First-principles data

When an ultrathin sheet of InSe is calculated with LDA, the electron affinity is 4.46 eV.